Computed values

## Tl2InN3O6 [C2]
HSE06 results
remark: doubtful: it includes the strain energy of another functional's geometry
energy of mixing ΔE_mix (reference states: TlNO2 and InNO2, both in space group P3121): -2.361 meV per atom